DFT results

Calculations on a substitutional magnesium atom complexed with a substitutional silicon atom in diamond (C) with HSE06 yield a transition level above valence band (+1/0) of 0.14 eV, a transition level below conduction band (+1/0) of 5.16 eV, a transition level above valence band (0/-1) of 4.26 eV, a transition level below conduction band (0/-1) of 1.04 eV, a transition level above valence band (-1/-2) of 4.79 eV and a transition level below conduction band (-1/-2) of 0.51 eV.
With HSE06, we obtain for a hydrogen interstitial in monoclinic V2O9Se2 [P21/c] (remark: further charges may be stable) a transition level above valence band (+1/0) of 2.05 eV and a transition level below conduction band (+1/0) of 1.25 eV.
With HSE06, we obtain for a carbon dopant on an oxygen site complexed with an oxygen-site vacancy in baddeleyite (ZrO2) (remark: C_O–v_O(+6) may not be converged) a transition level above valence band (+6/0) of 2.59 eV and a transition level below conduction band (+6/0) of 2.61 eV.
Calculations on a chlorine dopant on an oxygen site in wollastonite-1A (CaSiO3) (Wyckoff site 2i, x = 0.24, y = 0.63, z = 0.52) with r²SCAN with HSE06 band edges yield a transition level above valence band (+1/-1) of 4.91 eV and a transition level below conduction band (+1/-1) of 1.75 eV.
With HSE06, we obtain for a magnesium-site vacancy in trigonal Mg4Bi2O9 [P-3c1] (Wyckoff position 4d (1/3, 2/3, 0.31)) a transition level above valence band (+3/+2) of 0.80 eV, a transition level below conduction band (+3/+2) of 2.05 eV, a transition level above valence band (+2/+1) of 0.84 eV, a transition level below conduction band (+2/+1) of 2.01 eV, a transition level above valence band (+1/0) of 1.47 eV and a transition level below conduction band (+1/0) of 1.38 eV.
With r²SCAN with HSE06 band edges, we obtain for a strontium-on-lanthanum antisite defect in Ruddlesden-Popper Al2La2SrO7 (remark: further charges may be stable) a transition level above valence band (0/-1) of 0.74 eV and a transition level below conduction band (0/-1) of 3.64 eV.
Calculations on a sulfur dopant on a phosphorus site in orthorhombic BaP10 [Cmc21] (4a position with (x, y, z) = (0, 0.19, 0.58)) with HSE06 yield a transition level above valence band (+1/-1) of 1.36 eV and a transition level below conduction band (+1/-1) of 0.59 eV.
With r²SCAN with HSE06 band edges, we obtain for a hydrogen interstitial in tetragonal Ge3O4 [P42/mbc] a transition level above valence band (+1/-1) of 1.92 eV and a transition level below conduction band (+1/-1) of 1.26 eV.
Calculations on a beryllium dopant on a gallium site complexed with a lithium dopant on a gallium site in beta-Ga2O3 with r2SCAN yield a transition level above valence band (0/-1) of 0.57 eV, a transition level above valence band (-1/-2) of 0.88 eV and a transition level above valence band (-2/-3) of 1.52 eV.
Calculations on a barium-site vacancy in monoclinic BaO2 [C2/c] with HSE06 (remark: further charges may be stable) yield a transition level above valence band (-1/-2) of 0.85 eV and a transition level below conduction band (-1/-2) of 4.14 eV.
Calculations on a selenium-site vacancy in tetragonal GaCd2AgSe4 [I-42m] with DD-RSH-CAM yield a transition level above valence band (+2/0) of 1.16 eV and a transition level below conduction band (+2/0) of 0.78 eV.
Calculations on a nitrogen interstitial in chalcopyrite SnZnN2 with r²SCAN with HSE06 band edges (remark: further charges may be stable) yield a transition level above valence band (+2/+1) of 0.76 eV and a transition level below conduction band (+2/+1) of 0.42 eV.
Calculations on a carbon dopant on an aluminum site complexed with a fluorine dopant on an oxygen site in alpha-Al2O3 with r2SCAN (remark: C_Al–F_O(-3) has rearranged away from the named sites; C_Al–F_O can rearrange into a lower defect) yield a transition level above valence band (0/-3) of 4.58 eV.
With r²SCAN with HSE06 band edges, we obtain for interstitial H in MgS [R3m] a transition level above valence band (+1/-1) of 2.44 eV and a transition level below conduction band (+1/-1) of 2.09 eV.
With r²SCAN+rVV10 with HSE06 band edges, we obtain for a hafnium interstitial in monoclinic Hf2TeS6 [C2/m] (remark: further charges may be stable) a transition level above valence band (+4/+3) of 1.64 eV, a transition level below conduction band (+4/+3) of 0.11 eV, a transition level above valence band (+3/+2) of 1.69 eV, a transition level below conduction band (+3/+2) of 0.06 eV, a transition level above valence band (+2/+1) of 1.73 eV and a transition level below conduction band (+2/+1) of 0.03 eV.
Calculations on P on Al's site in wurtzite AlN [P63mc] with DD-RSH-CAM (remark: further charges may be stable) yield a transition level above valence band (+2/0) of 4.73 eV, a transition level below conduction band (+2/0) of 1.74 eV, a transition level above valence band (0/-2) of 5.40 eV, a transition level below conduction band (0/-2) of 1.07 eV, a transition level above valence band (-2/-4) of 6.20 eV and a transition level below conduction band (-2/-4) of 0.27 eV.